First-principles data

[r2SCAN+rVV10] N-terminated ε-Fe2N-structured Ta2N(11−21) covered by Li(110): work of separation = 2.04 J/m2, effective work of adhesion min(W_sep, 2γ_metal) = 1.10 J/m2, equilibrium wetting angle θeq = 0 deg, interfacial spacing d = 1.25 angstrom
[r2SCAN+rVV10 with HSE06 band edges] cubic ScSe(100) deposited on cubic InSb(110) (remark: this method failed a lab check: a barrier's change between two metals on one substrate): Schottky barrier height for electrons = 0.145 eV, Schottky barrier height for holes = -0.0566 eV
[r2SCAN with HSE06 band edges] ZrN on InP(110) (remark: this method failed a lab check: a barrier's change between two contacts on one III–V crystal; this method failed a lab check: a barrier's change between two nitrides or other such compounds on Si or Ge): Schottky barrier height for electrons = 0.270 eV, Schottky barrier height for holes = 1.07 eV
[r2SCAN+rVV10] cubic NaBr(100)/tetragonal CuInSe2(110) interface, lattice match 3: work of separation = 0.198 J/m2, d_min (film–substrate) = 2.84 angstrom, interface dipole = -0.781 eV